When the reaction O-H* + HfCp2Cl2 → O-Hf(C5H5)Cl2* + CpH (HfCp2Cl2 = dichlorobis(cyclopentadienyl)hafnium) on amorphous Ta₂O₅ film surface with an areal OH density of 4.7/nm² (1.27 nm² supercell) is calculated with optB88-vdW//r2SCAN+rVV10 (remark: not checked against measurements; one patch of a glass that a learned potential made; the slab has a lower form), the reaction energy (from the separated reactants to the adsorbed products) is -1.67 eV, the reaction energy (from the separated reactants to the separated products) is -0.97 eV and the desorption energy of the gaseous product is 0.70 eV.

We ran r²SCAN on Zr-doped InGaZnO₄ (R3m, 11.1% of Ga sites substituted, 1.4×10²¹ cm⁻³) (layered Ga/Zn ordering, periodically repeated neutral impurities, r2SCAN lattice of the pure host crystal, spin-orbit coupling not included) (remark: not checked against measurements) and found that its shift of the valence band edge on doping (aligned at the host's cores) is -0.054 eV, its spectral weight kept by the valence band edge is 96 %, its share of the valence band edge on Zr is 0.2 %, its shift of the conduction band edge on doping (aligned at the host's cores) is 0.060 eV, its spectral weight kept by the conduction band edge is 96 % and its share of the conduction band edge on Zr is 0.9 %.

We ran r2SCAN on r2SCAN+rVV10 geometries on a C atom (bonded to 3 H and N; one of 2 alike) of intact adsorbed SiMe3(NMe2) on bare W(110) surface (at a coverage of 0.88/nm²) and found that its Bader charge of C (ground state) is 0.24 e, its Bader charge of C (with the core hole, counting its charge) is -0.81 e and its adsorbate's gain of Bader electrons with the core hole (which overstates the charge transfer) is 0.46.

When rutile-structured TiO₂ with 2 yttrium substituted for titanium and 1 missing oxygen atom per 8 formula units (coherent epitaxial (101) film on MoO₂, most stable of the arrangements tested, P1 structure, in the ideal rutile frame) is calculated with LDA (remark: not checked against measurements), the lattice constant a is 4.631 Å, the lattice constant b is 4.823 Å, the lattice constant c is 3.094 Å, the volume per formula unit is 34.35 Å³ and the largest deviation of a cell angle from 90° is 6.2 degrees.

We ran transition-state theory on r2SCAN+rVV10 on HfCl4 adsorbed on a full inhibitor layer of methanesulfonic acid (bound by MeSO3H + OH* → CH3SO3* + H2O; 3.4 per nm²), less one molecule per cell, on amorphous SiO₂ film surface with an areal OH density of 4.1/nm² (1.45 nm² periodic slab, gas held at 10 Pa) (remark: not checked against measurements; one patch of a glass that a learned potential made; the slab has a lower form; with estimated vibrations) and found that its log10 of the equilibrium fractional coverage by the intact molecule, ignoring reactions (250 °C) is -1.9.

We ran r2SCAN+rVV10 on initially bare rutile TiO2(110), after adsorbing 1.7 HF per nm² (1.15 nm² cell) (remark: a rebuilt layer, which a real surface needn't reach; sensitive to the slab's thickness) and found that its mean Bader charge (added F bonded to 2 Ti) is -0.73 e and its mean F-Ti bond length (added F bonded to 2 Ti) is 1.994 Å.

We ran optB88-vdW//rev-vdW-DF2 on *Al(CH₃O)I → *AlI + *CH₃O on the Al-terminated (110) facet of Al₃Ta (remark: the same calculation in rev-vdW-DF2 missed its lab check; the saddle has no imaginary mode on a rigid slab) and found that its activation barrier from the adsorbed reactant is 0.72 eV.

When gaseous Si(allyl)F3⁻ (doublet, anion of: (allyl)trifluorosilane) is calculated with ωB97X-D3(BJ) (remark: the ion is at best metastable), the shortest Si-C distance (center to ligand) is 1.930 Å, the longest Si-C distance (center to ligand) is 2.402 Å, the shortest Si-F distance (center to ligand) is 1.655 Å, the longest Si-F distance (center to ligand) is 1.691 Å, the smallest F-Si-F angle is 90 degrees and the largest F-Si-F angle is 114 degrees.